Simulation summary

1. SrSnO3/KNbO3 on KNbO3(001): a dielectric-dependent hybrid + SOC valence band lineup (first layer measured from the second layer) -0.662 eV, calculated bandgap of the first layer 4.49 eV, calculated bandgap of the second layer 2.89 eV
2. Yb3Si5 (10-11) (P-62m)/copper (100) (Fm-3m): r2SCAN+rVV10 work of separation W_sep 2.39 J/m^2, closest atomic contact across the interface 2.27 Å, contact potential -0.329 eV
3. yttrium oxyorthogermanate (20-1) (C2/c)/copper zinc germanium sulfide (110) (I-42m) heterojunction: r2SCAN+rVV10 with HSE06 band edges valence band lineup (film measured from the substrate) -2.28 eV, conduction band lineup (film measured from the substrate) 1.92 eV
4. monolayer BiOCl on PdBi2: r2SCAN+rVV10 unrelaxed separation energy per unit area 0.276 J/m^2, vertical separation d_z at the interface 3.39 Å, WF of the contact 3.81 eV, ΔE_vac on adding the sheet 0.545 eV
5. P-6m2 MoC(10-10) on Imma Zn2SnO4(010) [spinel (110)]: r2SCAN+rVV10 (remark: this method failed a lab check: work of separation) work of separation W_sep 2.37 J/m^2
6. Im-3m Na(111) on Pm-3m YPd3(111): r2SCAN+rVV10 work of separation W_sep 1.57 J/m^2, closest atomic contact across the interface 2.85 Å, contact potential -1.52 eV
7. β-Al1.25In0.25Ga0.5O3/β-In0.25Al0.75GaO3 heterostructure on β-Ga2O3(001): a dielectric-dependent hybrid + SOC (remark: this method failed a lab check: barrier for holes) valence band lineup (first layer measured from the second layer) -0.224 eV
8. R-3m CdCN2(11-20) on Pnma YScO3(001): r2SCAN+rVV10 work of separation W_sep 1.40 J/m^2, closest atomic contact across the interface 2.09 Å, interface dipole -0.634 eV
9. monolayer platinum diselenide stacked on monolayer hafnium nitride bromide: HSE06 with r2SCAN's spin-orbit shift calculated bandgap of the bottom layer 2.97 eV, calculated bandgap of the top layer 1.74 eV
10. hafnium disulfide (0001) (P-3m1)/lanthanum oxysulfide (0001) (P-3m1) heterojunction: r2SCAN+rVV10 with HSE06 band edges valence band lineup (film measured from the substrate) -0.704 eV, conduction band lineup (film measured from the substrate) -2.94 eV
11. In0.3125Ga0.6875As0.25Sb0.75/GaSb0.6875As0.3125 heterostructure on GaSb0.6875As0.3125(001): HSE06 + SOC conduction band lineup (second layer measured from the first layer) 0.0681 eV, valence band lineup (first layer measured from the second layer) 0.169 eV, calculated bandgap of the first layer 0.368 eV, calculated bandgap of the second layer 0.605 eV
12. SmSF (001) (P4/nmm)/strontium molybdate (001) (I41/a) heterojunction: r2SCAN+rVV10 with HSE06 band edges (remark: 4f levels left out) valence band lineup (film measured from the substrate) 2.07 eV, conduction band lineup (film measured from the substrate) -1.08 eV
13. MgAl2C2 (0001) (P-3m1)/barium stannate (100) (Pm-3m) heterojunction: r2SCAN+rVV10 with HSE06 band edges valence band lineup (film measured from the substrate) 2.63 eV, conduction band lineup (film measured from the substrate) 2.57 eV
14. P-1 Ca2V2O7(001) on P-4m2 Ga2AsP(100) [zincblende (110)]: r2SCAN+rVV10 work of separation W_sep 0.539 J/m^2, closest atomic contact across the interface 2.00 Å, interface dipole -1.21 eV
15. PtSi on Si(001): r2SCAN with HSE06 band edges (remark: this method failed a lab check: a barrier's change on adding atoms) Schottky barrier to the conduction band 0.830 eV, Schottky barrier to the valence band 0.289 eV; vs experiment: PtSi on Si: Schottky barrier for electrons = 0.843 eV (n-type, (100) and (111), I-V), Schottky barrier for holes = 0.25 eV (p-type, I-V)
16. neodymium niobate (22-1) (C2/c)/yttrium oxyfluoride (0001) (R-3m) heterojunction: r2SCAN+rVV10 with HSE06 band edges (remark: 4f levels left out) valence band lineup (film measured from the substrate) 0.0122 eV, conduction band lineup (film measured from the substrate) -1.46 eV